DFT results

Task: estimate the DD-r2SCAN + one-dimensional multiphonon theory with HSE06 coupling result for $\mathrm{Va_{O}}$–$\mathrm{Si_{Ga}}$ in monoclinic Ga1 In1 O4 Zn1 (P2/m) (with its cations ordered, on the O site with 1 Ga + 3 In neighbours at a mean 2.15 Å, net spin 1 μB at charge +2 and 0 μB at charge +1, in a metastable form at charge +1) (remark: one charge is never the lowest (negative U); the pair isn't bound at some charges; from an extrapolated curve; near or past the s-wave limit, so it only shows fast capture; such values missed their lab check badly, and real capture can be far faster).
Answer: σ$_n$ (direct multiphonon, 300 K, q = +2) 1.2e-11 cm²

Task: estimate the r2SCAN + one-dimensional multiphonon theory with HSE06 coupling result for $\mathrm{N_{Si}}$ in beta-Si$_3$N$_4$ (P6$_3$/m) (net spin 1 μB at charge 0 and 0 μB at charge -1, in a metastable form at charge -1) (remark: from an extrapolated curve; other routes probably dominate; depends on where the coupling is taken; such values missed their lab check badly, and real capture can be far faster).
Answer: direct NMP hole capture cross section, 300 K, charge state -1 1.2e-16 cm²